First-principles data

Crystal	Symmetry	Theory	Result
RbAlTi₃O₈	Cm	r²SCAN shifted to the HSE06 gap	n(589 nm) nearly ⊥ bc 2.12; principal index of refraction at λ = 589 nm with vibration direction 9° from c 2.15; refractive index n along [010] at λ = 589 nm 2.27
Tl₂TiW₃O₁₂	C2	r²SCAN shifted to the HSE06 gap	refractive index n along [010] at λ = 589 nm 2.25; principal index of refraction at λ = 589 nm with vibration direction 61° from c 2.30; refractive index at 589 nm in a direction 27° from the a axis 2.39
CaReO₄	Pbcn	r²SCAN shifted to the HSE06 gap	refractive index along the a axis at 589 nm 1.88; refractive index n along [010] at λ = 589 nm 1.60; real part of the refractive index for E ∥ c at 589 nm 1.98
Mg₂SiS₄	I4̄2m	r²SCAN shifted to the HSE06 gap	refractive index at 589 nm (E ⊥ c) 2.08; real part of the refractive index for E ∥ c at 589 nm 2.05
C₁₂H₁₀CoKN₁₀	C2/c	r²SCAN+rVV10 shifted to the HSE06 gap	n(589 nm) nearly ⊥ bc 1.57; principal index of refraction at λ = 589 nm with vibration direction 3° from c 1.74; refractive index n along [010] at λ = 589 nm 1.75
Ti₂O(PO₄)₂·H₂O	P2₁	r²SCAN shifted to the HSE06 gap	refractive index n along [010] at λ = 589 nm 1.91; refractive index at 589 nm in a direction 23° from the a axis 1.91; principal index of refraction at λ = 589 nm with vibration direction 50° from c 1.96
Ba₂CaPbSe₄	P2/m	r²SCAN+rVV10 shifted to the HSE06 gap	n(589 nm) nearly ⊥ bc 2.67; principal index of refraction at λ = 589 nm with vibration direction 10° from c 2.73; refractive index n along [010] at λ = 589 nm 2.73
Sr3TaAs3O	Pnma	r²SCAN+rVV10 shifted to the HSE06 gap	refractive index along the a axis at 589 nm 2.78; refractive index n along [010] at λ = 589 nm 3.60; real part of the refractive index for E ∥ c at 589 nm 3.68
(NH₄)₂HAsO₄	P2₁/c	r²SCAN+rVV10 shifted to the HSE06 gap	n(589 nm) nearly ⊥ ab 1.56; refractive index at 589 nm in a direction 5° from the a axis 1.58; refractive index n along [010] at λ = 589 nm 1.59
Y5Os2O12	C2/m	r²SCAN shifted to the HSE06 gap	refractive index n along [010] at λ = 589 nm 0.45; principal index of refraction at λ = 589 nm with vibration direction 4° from c 1.95; n(589 nm) nearly ⊥ bc 2.21
LaPrGeCl₂	P3m1	r²SCAN+rVV10 shifted to the HSE06 gap	refractive index at 589 nm (E ⊥ c) 2.06; real part of the refractive index for E ∥ c at 589 nm 3.53
CsAuI₂Br₂	P2₁/c	r²SCAN+rVV10 shifted to the HSE06 gap	real part of the refractive index for E ∥ c at 589 nm 1.91; refractive index n along [010] at λ = 589 nm 2.66; index of refraction for 589 nm light polarized perpendicular to the bc-plane 3.39
Ce₄WO₁₀	I4/m	r²SCAN+U shifted to the HSE06 gap	refractive index at 589 nm (E ⊥ c) 2.67; real part of the refractive index for E ∥ c at 589 nm 2.80
Ag₂F₃	C2/c	r²SCAN shifted to the HSE06 gap	refractive index n along [010] at λ = 589 nm 2.34; principal index of refraction at λ = 589 nm with vibration direction 23° from c 2.57; refractive index at 589 nm in a direction 56° from the a axis 3.26
C₁₀H₉Cl₄N₃Pt	P2₁/m	r²SCAN+rVV10 shifted to the HSE06 gap	refractive index at 589 nm in a direction 6° from the a axis 1.93; n(589 nm) nearly ⊥ ab 2.16; refractive index n along [010] at λ = 589 nm 2.20
ordered CaHf₀.₅Zr₀.₅N₂	P2/m	r²SCAN shifted to the HSE06 gap	refractive index at 589 nm normal to the ab plane 3.24; refractive index along the a axis at 589 nm 3.43; refractive index n along [010] at λ = 589 nm 3.43
C₆H₁₀Cu₂N₂₀	P2₁/c	r²SCAN+rVV10 shifted to the HSE06 gap	refractive index n along [010] at λ = 589 nm 1.76; refractive index at 589 nm in a direction 38° from the a axis 1.81; principal index of refraction at λ = 589 nm with vibration direction 45° from c 2.27
C₂H₆ClN₅	P2₁2₁2₁	r²SCAN+rVV10 shifted to the HSE06 gap	refractive index along the a axis at 589 nm 1.67; refractive index n along [010] at λ = 589 nm 1.69; real part of the refractive index for E ∥ c at 589 nm 1.64
Ba4InNbO8	Cmmm	r²SCAN shifted to the HSE06 gap	refractive index along the a axis at 589 nm 2.04; refractive index n along [010] at λ = 589 nm 2.08; real part of the refractive index for E ∥ c at 589 nm 2.04
RaIrF₆	R3̄m	r²SCAN shifted to the HSE06 gap	refractive index at 589 nm (E ⊥ c) 1.74; real part of the refractive index for E ∥ c at 589 nm 1.76
C₁₄H₁₃N₃O₄S₂	P1̄	r²SCAN+rVV10 shifted to the HSE06 gap	refractive index at 589 nm in a direction 11° from the a axis 1.61; real part of the refractive index for E ∥ c at 589 nm 1.96; refractive index for 589 nm light polarised at an angle of 25° to the b-axis 2.41
AgCuHgSiS₄	I4̄	r²SCAN shifted to the HSE06 gap	refractive index at 589 nm (E ⊥ c) 3.02; real part of the refractive index for E ∥ c at 589 nm 2.82
CsTbCdCl₆	P312	r²SCAN+rVV10 shifted to the HSE06 gap	refractive index at 589 nm (E ⊥ c) 1.68; real part of the refractive index for E ∥ c at 589 nm 1.67
C₁₃H₁₃ClN₂O	P1̄	r²SCAN+rVV10 shifted to the HSE06 gap	refractive index at 589 nm in a direction 26° from the a axis 1.62; principal index of refraction at λ = 589 nm with vibration direction 51° from c 2.27; refractive index for 589 nm light polarised at an angle of 26° to the b-axis 2.58